When an H atom (neighbours Zn at 1.72 Å (which has 3 O), In at 2.02 Å (5 O); nearest O at 2.49 and 2.64 Å) at an O vacancy with one H 4.3 Å away (charge -1; as H on metal; the missing O was bonded to 2 In and 2 Zn; the metals nearest to the vacant site are In at 1.7 Å, Zn at 1.9 Å, Zn at 2.0 Å, Zn at 2.6 Å and Zn at 3.3 Å) in amorphous In-Ga-Zn oxide (In:Ga:Zn = 1:1:2) is calculated with DFT-r2SCAN (remark: such values missed their lab check, which had only other elements; a learned potential made the glass; it may ionize in a larger cell; metals trap two of the electrons, and in HSE06 such forms are almost never as stable as charge +1; includes a lasting rearrangement of the glass), the ²H quadrupolar coupling constant (C_Q) is 0.056 MHz and the EFG asymmetry parameter η is 0.14.